PBEsol gives atomic silicon adsorbed on the (0001) surface of ruthenium metal in P63/mmc (close-packed A step (square-faceted riser), non-reconstructed (01-19) vicinal with terraces of mean width 10.5 Å bounded alternately by A and B steps, Si midway between steps at an fcc hollow site with 3 terrace Ru neighbors, line density 1 Si per 8.1 Å of step) a Δz above the unrelaxed top layer of the terrace of 1.76 Å and a d_min(Si-Ru) of 2.37 Å.